HISS gives a (010)-oriented slab of SiS₂ (thickness ~12 Å, Te replacing the outermost S atoms) a calculated energy gap of 2.9 eV.